Simulation summary

Q: What does r²SCAN give for TaW3 (P4/mmm)?
A: The resistivity rise at 300 K is 0.37 % per K, the resistivity at 77 K is 0.56 μΩ cm, the resistivity of 8nm wire along best of three axes at 300 K is 18 μΩ cm, the current weighted mean free path at 300 K is 28 nm, the Drude lifetime at 300 K is 26 fs and the electronic thermal conductivity by Wiedemann Franz at 300 K is 180 W/(m K).